First-principles data

Mn5Si3-type Y5Si3, Nb substituting for Si, 1 in 12 by HSE06 => N(E) within ~0.4 eV of EF 0.470 states/eV per atom
Sr4PtAg (P4/mmm), neutral Sr vacancy, 24-atom cell by r2SCAN => N(E) within ~0.4 eV of EF 0.512 states/eV per atom
tetragonal intermetallic TaPd6Bi (P4/mmm), Pt substituting for Pd (next to 8 Pd and 4 Ta), 1 in 24 by HSE06 => N(E) within ~0.4 eV of EF 0.437 states/eV per atom
tetragonal titanium telluride (Ti5Te4) (I4/m), Gd substituting for Ti (12-fold site), 1 in 15 by HSE06 => N(E) within ~0.4 eV of EF 0.423 states/eV per atom, spin polarization ratio near the Fermi energy -2.04 %, M_tot per cell 12.69 μ_B, largest on-site spin moment 7.395 μ_B
orthorhombic zirconium aluminum nitride (Zr3AlN) (Cmcm), W substituting for Zr (15-fold site), 1 in 18 by r2SCAN => N(E) within ~0.4 eV of EF 0.504 states/eV per atom
Pt2Ni3CuAl6 (Amm2) by LDA => N(E) within ~0.4 eV of EF 0.318 states/eV per atom
tetragonal intermetallic CrPd14Ga (P4/mmm), neutral vacant Pd site (site 3 of 5), 32-atom cell by r2SCAN => N(E) within ~0.4 eV of EF 1.190 states/eV per atom, spin polarization ratio near the Fermi energy 23.59 %, largest on-site spin moment 3.464 μ_B
tetragonal palladium silver selenide (Pd7AgSe2) (I4/mmm) by SG4 => N(E) within ~0.4 eV of EF 0.651 states/eV per atom
orthorhombic intermetallic Fe2Pd3Ni3 (Pmmm) by PBEsol => N(E) within ~0.4 eV of EF 0.919 states/eV per atom, spin polarization ratio near the Fermi energy -60.35 %, largest on-site spin moment 3.120 μ_B
trigonal ZrMo3S7Te (P3m1), neutral vacant S site (site 6 of 7), 36-atom cell by rev-vdW-DF2 => N(E) within ~0.4 eV of EF 0.284 states/eV per atom
Fe2CoNi4 (I4/mmm), Ru substituting for Fe, 25% Ru by PBEsol => N(E) within ~0.4 eV of EF 1.377 states/eV per atom, spin polarization ratio near the Fermi energy -23.96 %, M_tot per cell 13.22 μ_B, largest on-site spin moment 2.462 μ_B
Ca2RuIrSn4 (Amm2) by r²SCAN+rVV10 => N(E) within ~0.4 eV of EF 0.433 states/eV per atom
trigonal intermetallic Pt2AuZn7 (P3m1), Ni substituting for Pt (8-fold site), 1 in 6 by r2SCAN => N(E) within ~0.4 eV of EF 0.308 states/eV per atom
tetragonal niobium nickel phosphide (Nb4NiP) (P4/mcc) by vdW-DF3-opt2 => N(E) within ~0.4 eV of EF 0.861 states/eV per atom
trigonal AlB3P2As2 (P3m1) by r2SCAN => N(E) within ~0.4 eV of EF 0.119 states/eV per atom
orthorhombic intermetallic TaNbRu4Co2 (Pmm2) by BEEF-vdW => N(E) within ~0.4 eV of EF 1.191 states/eV per atom
tetragonal intermetallic Mg4Ag3Al (P4/mmm) by MS1 => N(E) within ~0.4 eV of EF 0.293 states/eV per atom
MnSn2 (I4/mcm), Ca substituting for Mn, 12.5% Ca by PBEsol => N(E) within ~0.4 eV of EF 0.623 states/eV per atom, spin polarization ratio near the Fermi energy -17.38 %, M_tot per cell 15.13 μ_B, largest on-site spin moment 3.011 μ_B
cubic intermetallic WRu12 (Im-3) by r2SCAN => N(E) within ~0.4 eV of EF 1.083 states/eV per atom
trigonal lithium copper arsenide (Li2CuAs) (P-3m1), Zn substituting for Li, 1 in 36 by r²SCAN+SOC => N(E) within ~0.4 eV of EF 0.071 states/eV per atom
cubic intermetallic TiNbZn4 (F-43m), neutral B interstitial, 24-atom cell by optB88-vdW => N(E) within ~0.4 eV of EF 0.750 states/eV per atom
monoclinic strontium rhodium arsenide (SrRh2As2) (P21/c), (0 0 1) surface plane, 12.6 Å film by OFR2 => N(E) within ~0.4 eV of EF 0.407 states/eV per atom
monoclinic intermetallic LaPdIn4 (P21/m), Ga substituting for In (6-fold site), 1 in 16 by HSE12s => N(E) within ~0.4 eV of EF 0.307 states/eV per atom
orthorhombic Zr3Ni4Ge2Si2 (Immm) by AM05 => N(E) within ~0.4 eV of EF 0.416 states/eV per atom
tetragonal intermetallic Sr2Ir4ZnSn3 (P-4m2), neutral vacant Sr site, 30-atom cell by AM05 => N(E) within ~0.4 eV of EF 0.416 states/eV per atom
orthorhombic intermetallic ScHfPt (Pnma), neutral Sc-on-Pt antisite defect, 24-atom cell by HSEsol => N(E) within ~0.4 eV of EF 0.568 states/eV per atom
tetragonal lanthanum tin antimonide (La4SnSb2) (I-42d) by r2SCAN => N(E) within ~0.4 eV of EF 0.867 states/eV per atom
D019 Ni3Sn, Ga substituting for Sn, 1 in 6 by PBEsol => N(E) within ~0.4 eV of EF 0.881 states/eV per atom
monoclinic intermetallic MgScZn3 (P21/m), neutral vacant Zn site (9-fold site), 40-atom cell by PBEsol => N(E) within ~0.4 eV of EF 0.538 states/eV per atom
cubic barium tungsten oxide (BaW4O12) (Im-3m), Mo substituting for W, 1 in 8 by PBEsol => N(E) within ~0.4 eV of EF 0.168 states/eV per atom
orthorhombic Cu3SbTe4 (Pmn21) by LDA => N(E) within ~0.4 eV of EF 0.439 states/eV per atom
orthorhombic intermetallic Au8CuIn2 (Immm), neutral In-on-Au antisite defect (12-fold site), 33-atom cell by PBEsol => N(E) within ~0.4 eV of EF 0.320 states/eV per atom